First-principles data

According to DFT (PBEsol), the (1 1 0) facet of intermetallic LiSc$_2$Pt (Fm$\bar{3}$m, no. 225) (slab thickness = 9.2 Å) has a surface energy of 1.38 J/m². According to DFT (PBEsol), MoFe2Al (I4/mmm) has a density of states within about 0.4 eV of the Fermi level of 0.702 states/eV per atom and a largest spin moment on one atom of 0.975 μB. According to DFT (PBEsol), a substitutional Bi impurity at the Ge site (Bi$_\text{Ge}$) in zinc-blende SiGe (substitution level 1/16) has a calculated gap between filled and empty levels of 0.000 eV. At the r2SCAN meta-GGA level, a two-dimensional (2D) nanosheet of BN shows an electron affinity of 0.80 eV. At the vdW-DF-cx level, a neutral In vacancy (V$_\text{In}$) (next to 4 As) in In$_3$GaPAs$_3$ (Pmm2, no. 25) (32-atom supercell, referenced to the pure elements) (remark: doubtful: it includes the strain energy of another functional's geometry) shows a defect formation energy of 2.62 eV. At the MACE-MPA-0 (machine-learned potential) level, a substitutional Ni impurity at the Si site (Ni$_\text{Si}$) (next to 4 Pd and 4 Pt) in Pt$_2$Pd$_2$GeSi (Cm, no. 8) (substitution level 1/6) (remark: doubtful) shows a substitution energy of 2.49 eV. At the r2SCAN+rVV10 level, a substitutional Zn impurity at the Mn site (Zn$_\text{Mn}$) in manganese sulfide MnS (I$\bar{4}$m2, no. 119) (substitution level 1/16) (remark: doubtful: it includes the strain energy of another functional's geometry) shows a substitution energy of 0.43 eV. According to r2SCAN meta-GGA, the (111) surface of diamond cubic Si (Fd-3m) (18.9 Å film, hydrogen-capped) has an electron affinity of 3.81 eV.